Simulation summary

With DFT-PBEsol, we obtain for the (010) surface of Sc2Zr2O7 (C2/m) (4.4 Å film) an ionisation energy of 6.05 eV.
With DFT-HSE06, we obtain for Ir substituting for vanadium (Ir_V) in ScVO4 (C2/c) (1 out of 4) (remark: doubtful: it includes the strain energy of another functional's geometry) a substitution energy of 7.77 eV.